Simulation summary

VSi6C6HS2 in P3m1 was studied in r²SCAN (remark: the magnetic order is undecided), where its net magnetic moment equals 0.04 μB/atom. the titanium chromium boride TiCr4B10 in P-6m2 was studied in r²SCAN, where its net magnetic moment equals 0.00 μB/atom. Within r²SCAN, the lanthanum palladium silicide LaPd6Si3 in P21/c is found to have a net magnetic moment of 0.00 μB/atom. Within r²SCAN+rVV10, the mercury cobalt telluride HgCo4Te4 in I4/mmm is found to have a net magnetic moment of 0.00 μB/atom.